VSn2S3Se3 (space group Cm) / LDA / DOS near EF (about ±0.2 eV): 0.396 states/eV per atom / spin polarisation of the electronic states near the Fermi level: 19.96 % / largest local spin magnetic moment μ_spin: 0.393 μB